First-principles data

Calculations on the (100) surface of CsAlTe2 in I4/mcm (d_slab = 13.4 Å) with r2SCAN yield an ionization potential of 5.39 eV.
Calculations on the (001) surface of Sr2Sn in Pnma (d_slab = 10.0 Å) with HSE06 yield an ionization potential of 2.69 eV.